Calculated properties

shorted thin-film capacitor of wurtzite-structured GaN(0001) with Si-terminated CoSi$_{2}$(111) as top and bottom electrodes, 8 cation layers in the film, CoSi$_{2}$ (CaF2 prototype) strained to the film's in-plane lattice, sharp-interface monodomain model by r2SCAN+rVV10 (remark: the same calculation in HSE06 missed its lab check; an electrode reconstructed; a band edge is near the Fermi level in r2SCAN+rVV10, so carriers may spill into the film; in GaN, electron barriers came out too high and hole barriers too low) -> Φ$_{n}$ (P pointing away from the interface) 0.24 eV, φ$_{Bn}$ at the interface where P points from the film into the electrode 1.17 eV, p-type Schottky barrier with polarisation pointing away from the interface 2.05 eV, hole barrier Φ$_{h}$ at the interface with positive bound polarization charge 1.13 eV
a shorted capacitor of polar (Pca21) Hf0.5Zr0.5O2 (111) between Ru(0001) electrodes, 8 cation planes thick, ordered alloy, hcp Ru strained to fit the film, abrupt single-domain model, polarization counted from cubic fluorite by PBEsol on r2SCAN+rVV10 geometries (remark: the same calculation in HSE06 missed its lab check) -> Φ$_{n}$ (P pointing away from the interface) 1.56 eV, φ$_{Bn}$ at the interface where P points from the film into the electrode 1.75 eV, p-type Schottky barrier with polarisation pointing away from the interface 2.46 eV, hole barrier Φ$_{h}$ at the interface with positive bound polarization charge 2.27 eV
short-circuited Al/PbTiO$_{3}$/Al heterostructure (tetragonal P4mm film, all layers (001)-oriented), 17 cation planes thick, ending in PbO, fcc Al strained to fit the film, abrupt single-domain model by HSE06 band edges on the r2SCAN+rVV10 line-up (remark: this method missed its lab check; sensitive to the k-mesh; a band edge is near the Fermi level in r2SCAN+rVV10, so carriers may spill into the film) -> Φ$_{n}$ (P pointing away from the interface) 1.00 eV, φ$_{Bn}$ at the interface where P points from the film into the electrode 0.61 eV, p-type Schottky barrier with polarisation pointing away from the interface 1.93 eV, hole barrier Φ$_{h}$ at the interface with positive bound polarization charge 2.33 eV
ferroelectric o-phase (Pca21) Hf$_{0.5}$Zr$_{0.5}$O$_{2}$ (001) layer between two grounded Ti-terminated TiN (111) contacts, 6-cation-layer ordered-alloy film, NaCl-type TiN coherently strained to it, single domain, atomically abrupt interfaces, cubic fluorite as the polarization reference by LDA on r2SCAN+rVV10 geometries (remark: the same calculation in HSE06 missed its lab check; the film is so thin that its interfaces distort its middle; the film became distorted at an interface) -> Φ$_{n}$ (P pointing away from the interface) 0.63 eV, φ$_{Bn}$ at the interface where P points from the film into the electrode 0.34 eV, p-type Schottky barrier with polarisation pointing away from the interface 3.27 eV, hole barrier Φ$_{h}$ at the interface with positive bound polarization charge 3.57 eV